Calculated properties

Co6BGa2 [P-62m, no. 189] | DFT-PBEsol | V/N: 10.6 Å3/atom
CoPtPdNi5 [P4/mmm] | DFT-PBEsol | V/N: 11.6 Å3/atom
Pb5SnS3Te3 [P3m1, no. 156], -1.2% [0001] uniaxial strain | PET-OMAD-S (machine-learned potential) | V/N: 28.9 Å3/atom
Sr2OsRhO6 [R-3, no. 148] | CHGNet 0.3.0 (machine-learned potential) | V/N: 12.7 Å3/atom
Pt8Al [I4/mmm], -1% uniaxial strain along [001] | SevenNet-0 (machine-learned potential) | V/N: 15.5 Å3/atom
CoNi4Ag3 [P4mm, no. 99], +3% (100) biaxial strain | EAM (force field) | V/N: 13.9 Å3/atom
MnFe3Co2Ni2 [Amm2, no. 38], pressurized to 5 GPa | DFT-PBEsol (remark: doubtful) | V/N: 10.4 Å3/atom
ZnV2Se4 [C2/m, no. 12], +1% (001) biaxial strain | DFT-PBEsol | V/N: 18.0 Å3/atom
Sc4Ni6SnGe3 [Pm, no. 6], pressurized to 1.5 GPa | MACE-MPA-0 (machine-learned potential) | V/N: 15.4 Å3/atom
Ca6MoWO12 [R-3, no. 148], +2% [11-20] uniaxial strain | PET-OMAD-S (machine-learned potential) | V/N: 13.7 Å3/atom
Mo6Al7 [R-3m, no. 166] | DFT-r2SCAN | V/N: 14.8 Å3/atom
Cu3AgPb2Te6 [P1, no. 1], +3% [001] uniaxial strain | DFT-r2SCAN | V/N: 31.2 Å3/atom
CdHg3Zn3Te7 [R3m], -2.4% biaxial strain in the (0001) plane | SevenNet-l3i5 (machine-learned potential) | V/N: 32.5 Å3/atom
NaInO2 [R-3m], -2.4% uniaxial strain along [1-100] | PBEsol+D3 | V/N: 12.2 Å3/atom
MoSSe [Pm, no. 6] | r²SCAN+D3(BJ) | V/N: 19.2 Å3/atom
PbCd2SnS4 [Pmmm, no. 47] | PET-MAD-S 1.6 (machine-learned potential) | V/N: 23.0 Å3/atom